Calculated properties

r²SCAN run on Co3ScO6 (C2/m) finished: formation energy = -1.92 eV/atom
r²SCAN run on SrPo2 (I4/mcm) finished: magnetic moment = 0.00 μB/atom